Calculated properties

| Crystal | Space group | Case | Functional | Remark | Result |
|---|---|---|---|---|---|
| a single Au adatom on Re(0001) | - | - | transition-state theory on PBEsol with r²SCAN+rVV10's prefactor | the same calculation in r2SCAN+rVV10 missed its lab check on barriers | hop frequency per pathway in the easiest direction at 25 °C 1.5e+08 s⁻¹; hop frequency per pathway in the easiest direction at 100 °C 9.7e+08 s⁻¹; hop frequency per pathway in the easiest direction at 250 °C 7.8e+09 s⁻¹; hop frequency per pathway in the easiest direction at 400 °C 2.5e+10 s⁻¹ |
| titanium disilicide | Cmcm | osmium on the silicon site (OsSi), lowest-energy inequivalent site, rich limits bounded by the elemental phases or spontaneous vacancy formation, competing compounds not considered | r²SCAN | not checked against measurements | solution energy of Os under Ti-rich conditions, relative to bulk Os -0.20 eV; solution energy of Os under Si-rich conditions, relative to bulk Os 0.51 eV |
| SrTiO$_{3}$ (amorphous) | - | reaction Ti-O + H2 → Ti-H + H-O of one molecule with one Ti-O bond, at one 1.79 Å bond chosen for a low-energy saddle point, where the Ti under attack has 5 O neighbours and the leaving O has 1 Ti and 3 Sr, its other bonds lying at 108°, 119° and 131° to this one | PBE0-D3(BJ) on r²SCAN+rVV10 geometries | the same calculation in r2SCAN+rVV10 missed its lab check on reaction energies; a learned potential made the glass; other bonds change too; the search is unsure in glasses with a metal; reducing the cations instead may be far more favourable; the attacked bond doesn't fully break | energy of the product minus that of the free molecule plus the empty glass 0.11 eV |
| the aqueous cleavage of the Hf-O bond of Hf(OH)3-OHf(OH)3 (a cluster model of HfO2) by OH⁻ | - | 6 further explicit waters, etchant at 1 mol/L, hydrolysis | ωB97M-V/C-PCM//B3LYP-D4 | this method missed its lab check; the metal has fewer neighbors than in many solids, so may react far more easily than its film; the metal may hold too few waters; ωB97M-V's barriers on metals are below measured ones; forms with a further bridge, which can be much lower, were left out | Gibbs free energy barrier at 25 °C (largest rise from the reactants or any preceding minimum) 42.0 kJ/mol; base-10 logarithm of the per-bond Eyring rate in s⁻¹ at 25 °C and an etchant concentration of 1 mol L⁻¹ 5.4 |
| wurtzite GaN | P63mc | Li on Ga's site next to Si on Ga's site, charge +1, spin 1, about C1 symmetry, nucleus: N with 3 Ga at 1.94 to 1.95 Å and 1 Li at 2.31 Å, with the most spin, mean of 2 alike | HSE06 | - | smallest-magnitude principal value of the ¹⁴N hyperfine tensor -4.25 MHz; intermediate-magnitude principal value of the ¹⁴N hyperfine tensor -4.65 MHz; principal ¹⁴N hyperfine coupling constant of largest magnitude 48.5 MHz; core polarisation term of the ¹⁴N isotropic HFCC -18.0 MHz |
| otherwise hydrogen-covered silicon (110) face | - | loss peak (mostly the symmetric C-H stretch of CH3 bonded to Ge) in the infrared difference spectrum (after less before, reacting groups only, field normal to the surface, 20 cm-1 line width) of the step CH3* + H* → CH4(g) (at two bonded surface atoms (Ge-CH3 and Ge-H)), 1.3 nm² surface cell | r²SCAN+rVV10 | the product may have lower forms | harmonic vibrational frequency 3035 1/cm |
| amorphous oxide with a metal composition of In:Ga:Zn = 4:1:1 | - | In atom (bonded to 6 O; 3.84 Å from the defect) at an O vacancy (charge +2; the missing O was bonded to 2 In and 1 Ga; nearest metals In at 2.3 Å, Ga at 2.6 Å, In at 2.8 Å, Zn at 3.0 Å and In at 3.8 Å) | r²SCAN | such values missed their lab check, which had only other elements; a learned potential made the glass; the sign means little, as η is near 1 | C_Q (e²qQ/h) of ¹¹⁵In -135 MHz; electric-field-gradient (EFG) asymmetry η 0.91 |
| (001) silicon with a Si$_{2}$N$_{2}$O overlayer | - | Si dangling bond (backed by three Si, a centre of the Pb family) with P in place of the Si near the interface, depth in Si = 0.9 Å, relative to interface 1 | HISS | one site in one model; shallow levels aren't counted | Fermi-level-independent charge state within the band gap of Si 0.00 e |
| oxygen interstitial close to the amorphous Al$_{2}$O$_{3}$/amorphous In$_{3}$GaZn$_{2}$O$_{8}$ interface | - | 2.5 Å into the amorphous In3GaZn2O8 from interface 2, bonded to 1 Ga + 2 In + 1 Zn at charge +1, bonded to 3 In + 1 Zn at charge -2 | HISS | one site in one model; the defect moves or rebonds away from this site; the same calculation in HSE06 missed its lab check | thermodynamic charge-state transition energy (+1/0) measured from the valence band top of amorphous In$_{3}$GaZn$_{2}$O$_{8}$ 1.25 eV |
| low-cristobalite SiO$_{2}$(101) (single-silanol coverage: 4.9 nm⁻²) | - | band of the Si-O stretch of O bonded to Hf and Si (mixed with the Hf-O stretch of O bonded to Hf and Si; one mode per cell) at the reacting site before the step O-HfBr3* + H → O-HfBr2* + HBr (earlier: HfBr4 binds at O-H and loses Br as HBr), 1.6 nm² surface cell | r²SCAN+rVV10 | such values missed their lab check in r2SCAN+rVV10 | harmonic vibrational frequency 1025 1/cm; harmonic wavenumber ν̃ of the deuterated analogue (D instead of H) 1026 1/cm |
| third transition state in the aqueous cleavage of the Si-O bond of Si(OH)3-OSi(NH2)3 (a cluster model of silicon oxynitride) by water (helped by H3PO4) | - | 3 further explicit waters, etchant at 1 mol/L, associative path; at this point: Si-O breaks | ωB97M-V/SMD//B3LYP-D4 | - | Wiberg bond order (WBO) of the silicon–oxygen bond to the leaving group 0.19; net atomic charge of the silicon centre from intrinsic atomic orbitals 1.92 e; IAO atomic charge on the departing O atom -0.87 e |
| hafnium oxide | - | O recoil, monoclinic baddeleyite lattice (a < b < c, β = 99°), recoil atom with 3-fold Hf coordination, simulation box of 192 atoms at 0 K, initial velocity roughly 3° from [100] and 34° from the vector to a bonded neighbor, along a line passing 1.1 Å from the O atom 2.8 Å in front | r²SCAN molecular dynamics | this method missed its lab check in oxides; from the kinematics of one head-on collision with a free atom | threshold Xe ion energy for any lasting displacement damage 67.1 eV; E$_{min}$ of electrons to transfer E$_{d}$ (any surviving defect) 163 keV |
| Si$_{3}$H$_{8}$ adsorbed on a silicon-terminated Mo$_{3}$Si(110) slab precovered with 5.9 iodine atoms per nm² | - | supercell area of 1.35 nm² | optB88-vdW//rev-vdW-DF2 | the same calculation in rev-vdW-DF2 missed its lab check on clean surfaces; it may split as it lands | adsorption energy ΔE$_{ads}$ (exothermic negative) -0.50 eV |
| hydroxylated monoclinic ZrO2(-111), with 4.5 bridging OH per nm² | - | W atom (bonded to 6 F, and to 2 O of the surface) of intact adsorbed WF6, coverage 0.75 per nm² | r²SCAN ΔSCF on r²SCAN+rVV10 geometries | its lab check passed, but had no case like this; its calibration, in a metal, may not carry over; a bond of the surface opens; less sure, as electrons probably drifted into a level that the hole pulls down; functionals disagree widely; less sure for a transition metal in a compound | W 4f7/2 core ionization energy (relative to the vacuum level of the surface with no adsorbate, calibrated using one experimental peak) 42.01 eV |
| gaseous RhCl2Br | - | name: bromodichlororhodium | G0W0@ωB97X-D3(BJ)//ωB97X-D3(BJ) | not checked against measurements; a ground state's spin is unsure | binding energy of the occupied level numbered 7 from the HOMO, degenerate sets counted once 12.9 eV; binding energy of the occupied level numbered 8 from the HOMO, degenerate sets counted once 13.5 eV; binding energy of the occupied level numbered 9 from the HOMO, degenerate sets counted once 14.0 eV; binding energy of the occupied level numbered 10 from the HOMO, degenerate sets counted once 24.3 eV; binding energy of the occupied level numbered 11 from the HOMO, degenerate sets counted once 25.1 eV |
| Ge_2Si≡Ge• centre near the interface of SiO$_{2}$ on relaxed Si$_{0.25}$Ge$_{0.75}$(001) | - | 0.5 Å into the Si0.25Ge0.75 from interface 2, total charge 0, reaction: Ge• + HCl → Ge-Cl + H | r²SCAN+rVV10 | one path at one site in one model; the released atom ends up bonded, not free; the reactants have a lower arrangement; not checked against measurements | initial-state energy relative to the isolated neutral dangling bond and gas-phase HCl 0.30 eV |
| outward hopping of O atoms at the stepped (211) facet of Ir | - | least tightly bound of 11 adsorbed O per cell (15.1 per nm²), returning to its most stable surface site from its most stable site up to 2.15 Å below, with the others kept on the surface | RPBE on rescaled rev-vdW-DF2 geometries | not checked against measurements | overall barrier height excluding zero-point energy 2.40 eV |
| CuAu-I ordered In$_{0.5}$Ga$_{0.5}$As | - | palladium on the gallium site (PdGa), total spin moment of 1 μB in the 0 charge state and 0 μB in the -1 charge state | HSE06 + one-dimensional multiphonon theory | other routes probably dominate; such values missed their lab check badly, and real capture can be far faster | direct MPE electron capture cross section at 300 K (initial charge 0) 5.9e-21 cm²; direct MPE electron capture cross section at 150 K (initial charge 0) 2.8e-21 cm²; direct MPE electron capture cross section at 450 K (initial charge 0) 8e-21 cm²; electron trapping coefficient at 300 K via direct multiphonon emission, trap charge state 0 prior to capture 3.5e-13 cm³/s; E$_{a}$ of the electron capture cross section around 300 K, defect initially in charge state 0 0.02 eV |
| amorphous TiO2 | - | reaction Ti-O + HCl → Ti-Cl + H-O of one molecule with one Ti-O bond, lowest found in a search over such bonds | r²SCAN on r²SCAN+rVV10 geometries | barely checked against measurements; a learned potential made the glass; probably about 0.2 eV too low, to judge by coupled cluster on molecules; the search is unsure in glasses with a metal; the molecule may have easier ways to react; the attacked bond doesn't fully break | saddle-point energy (isolated molecule + pristine glass taken as zero) 0.69 eV |
| gas-phase oxidative addition Mo(EtCp)2 + CH3CH2I → Mo(C2H5)(EtCp)2I | - | - | ωB97M-V//ωB97X-D3(BJ) | this method missed its lab check on activation energies; backside and radical paths weren't searched | activation enthalpy at 298 K relative to the separated reactants on the singlet surface 65.0 kJ/mol |
| reaction AlI3* → AlI2* + I* on Al-terminated γ-TiAl(110) precovered with 17.5 Al per nm² | - | supercell area of 1.37 nm² | harmonic transition-state theory on optB88-vdW//rev-vdW-DF2 | the same calculation in rev-vdW-DF2 missed its lab check on clean surfaces' barriers; may be too fast, as any rise to the separated fragments isn't counted | log10(k$_{f}$/s⁻¹) at 200 °C 10.2; log10(k$_{f}$/s⁻¹) at 300 °C 10.6; log10(k$_{f}$/s⁻¹) at 400 °C 10.9; log10 of the reactive sticking probability at 300 °C 0.0 |
| ScAl | Pm-3m | cadmium diffusion via vacancies, at an Al lattice site with a paired Al vacancy, rich limits bounded by the pure elements or by spontaneously forming vacancies, no competing compounds included | optB86b-vdW on r²SCAN geometries | the same calculation in r2SCAN missed its lab check; the whole cell distorts, so it may depend on the cell's size; an upper bound; diffusion in real samples may be far faster | diffusion activation energy at the equilibrium vacancy concentration under Sc-rich conditions 3.00 eV; diffusion activation energy at the equilibrium vacancy concentration under Al-rich conditions 3.95 eV |
| amorphous In-Ga-O with In:Ga = 1:5 | - | Ga atom (bonded to 5 O; 3.63 Å from the defect) at interstitial H (charge +1; as a hydroxyl; nearest metals Ga at 2.4 Å, Ga at 2.6 Å, Ga at 2.7 Å, In at 2.8 Å and In at 2.9 Å) | HSE06 on r²SCAN geometries | such values missed their lab check; a learned potential made the glass | gallium-71 quadrupolar coupling C_Q 9.1 MHz |
| 4H-silicon carbide | P6$_{3}$mc | magnesium-beryllium pair (MgSi–BeSi), hexagonal–hexagonal Si site pair, spin magnetic moment 2 μB at charge 0 and 1 μB at charge -1, in a higher-lying local minimum at charge -1 | HSE06 | the spin is unsure; the carrier changes its orbital on the way; from an extrapolated curve; such barriers missed their lab check, and real ones can be far lower | classical activation energy for hole capture at charge -1, from the CC diagram 0.15 eV |
| an O vacancy near the interface of SiO2 on the polar faces of 4H-SiC (model 3) | - | 0.8 Å into the amorphous SiO2 from interface 1, the Si face, (0001), of 4H-SiC against SiO2, at a site bonded to 2 Si | TASK | one site in one model; one charge is only metastable; the carrier is trapped on other atoms nearby; the same calculation in HSE06 missed its lab check | 0/-1 CTL referenced to the 4H-SiC VBM 3.30 eV |
| Rh | Fm-3m | free-standing 2.96 nm thick (110) film, 22 atomic layers | r²SCAN | magnetic here, unlike the bulk, perhaps spuriously; functionals differ widely on its moments | largest local magnetic moment on any atom 0.79 μB; min. on-site moment μ$_{min}$ (negative if antiparallel to μ$_{max}$) -0.04 μB; net total of the atom-resolved magnetic moments (22-atom cell) 2.62 μB |
| an adlayer of N(CH3)2 on Al-terminated Ni2Al3(10-11) | - | 1.21 nm² cell | RPBE//rev-vdW-DF2 | not checked against measurements | mean formation energy per adsorbate at 0.8 per nm², referenced to CH$_{4}$(g), NH$_{3}$(g) and H$_{2}$(g) 1.29 eV; mean formation energy per adsorbate at 1.7 per nm², referenced to CH$_{4}$(g), NH$_{3}$(g) and H$_{2}$(g) 1.24 eV; mean formation energy per adsorbate at 2.5 per nm², referenced to CH$_{4}$(g), NH$_{3}$(g) and H$_{2}$(g) 1.48 eV; mean formation energy per adsorbate at 3.3 per nm², referenced to CH$_{4}$(g), NH$_{3}$(g) and H$_{2}$(g) 1.68 eV; mean formation energy per adsorbate at 4.1 per nm², referenced to CH$_{4}$(g), NH$_{3}$(g) and H$_{2}$(g) 1.87 eV; mean formation energy per adsorbate at 5.0 per nm², referenced to CH$_{4}$(g), NH$_{3}$(g) and H$_{2}$(g) 2.17 eV |
| amorphous In-Zn-O with In:Zn = 1:1 | - | In atom (bonded to 5 O; 2.83 Å from the defect) at an O vacancy (charge +2; the missing O was bonded to 2 In and 2 Zn; nearest metals Zn at 2.4 Å, In at 2.5 Å, Zn at 2.7 Å, In at 2.8 Å and Zn at 2.9 Å) | r²SCAN | not checked against measurements; a learned potential made the glass; without the cell's charged background, about 0.2 eV higher per unit of positive charge; with the core hole its sign may differ | In 1s XPS binding energy shift (initial-state approximation) referenced to the mean of all In sites in the defect-free film 0.13 eV; initial-state In 1s core-level shift (CLS) from the same atom's binding energy in the pristine structure 0.17 eV |
| Ta2C | P-3m1 | Ga migration by the vacancy mechanism, on Ta's site, paired with a vacancy of Ta | RPBE on r²SCAN geometries | the same calculation in r2SCAN missed its lab check | activation energy for diffusion with a frozen-in vacancy concentration 2.77 eV |
| an O vacancy near the interface of amorphous SiO2 on monolayer MoS2 | - | 6.1 Å into the amorphous SiO2 from interface 1, at a site bonded to 2 Si | HSE06+D3(BJ) | one site in one model; this method missed its lab check | effective electron correlation energy, U_eff, of the defect in charge state +1 -0.55 eV |
| TaAl3 | I4/mmm | D022 structure, under a constant hydrostatic pressure of 4 GPa, in shear on (001) along [010], other stresses relaxed, stress and strain counted from the hydrostatic state | RPBE | - | shear stress (true) at 1.4% applied shear strain 1.54 GPa; shear stress (true) at 3.5% applied shear strain 3.82 GPa; shear stress (true) at 7% applied shear strain 7.43 GPa; shear stress (true) at 10.5% applied shear strain 10.7 GPa; shear stress (true) at 14% applied shear strain 13.3 GPa; shear stress (true) at 17.5% applied shear strain 15.3 GPa |
| wurtzite-type AlN with zinc substituted on 16.7% and silicon on 16.7% of the cation sites | - | (0001) film, +1% biaxial strain, Al$_{32}$Zn$_{8}$Si$_{8}$N$_{48}$ SQS cell, homogeneous polarization switching via the h-BN-like structure | PBEsol | not checked against measurements | energy barrier to polarisation reversal, ΔE$_{b}$ 405.4 meV per formula unit; energy difference between the reversed and initial states at fixed dopant positions 0.0 meV per formula unit; P$_{s}$ along c (ΔP/2) 132.8 μC/cm² |